LaAu3In4 (P4/mmm) was studied in r²SCAN, where its frequency shift per unit pressure of the highest Gamma-point phonon equals 4.28 cm⁻¹ per GPa, its Gruneisen parameter of the highest-frequency Gamma-point phonon equals 2.30, its pressure coefficient of the highest-frequency Raman mode equals 4.28 cm⁻¹ per GPa, its γ_min for Γ-point modes with ω > 50 cm⁻¹ equals 1.92 and its B (hydrostatic compression) equals 85 GPa.

Na3AgSn2O6 (C2/m) was studied in r²SCAN, where its frequency shift per unit pressure of the highest Gamma-point phonon equals 4.33 cm⁻¹ per GPa, its Gruneisen parameter of the highest-frequency Gamma-point phonon equals 0.74, its pressure coefficient of the highest-frequency Raman mode equals 3.30 cm⁻¹ per GPa, its γ_min for Γ-point modes with ω > 50 cm⁻¹ equals 0.57, its B (hydrostatic compression) equals 95 GPa and its highest zone-centre vibrational wavenumber excluding the longitudinal-optical (LO) shift equals 554 cm-1.

elpasolite-type K2NaGaF6 (Fm-3m) was studied in r²SCAN, where its frequency shift per unit pressure of the highest Gamma-point phonon equals 9.74 cm⁻¹ per GPa, its Gruneisen parameter of the highest-frequency Gamma-point phonon equals 0.91, its pressure coefficient of the highest-frequency Raman mode equals 9.74 cm⁻¹ per GPa, its γ_min for Γ-point modes with ω > 50 cm⁻¹ equals 0.44, its B (hydrostatic compression) equals 52 GPa and its highest zone-centre vibrational wavenumber excluding the longitudinal-optical (LO) shift equals 559 cm-1.

Within r²SCAN, Ba2CePtO6 (Fm-3m) is found to have a frequency shift per unit pressure of the highest Gamma-point phonon of 7.90 cm⁻¹ per GPa, a Gruneisen parameter of the highest-frequency Gamma-point phonon of 1.68, a pressure coefficient of the highest-frequency Raman mode of 7.90 cm⁻¹ per GPa, a γ_min for Γ-point modes with ω > 50 cm⁻¹ of -7.43, a B (hydrostatic compression) of 153 GPa and a highest zone-centre vibrational wavenumber excluding the longitudinal-optical (LO) shift of 722 cm-1.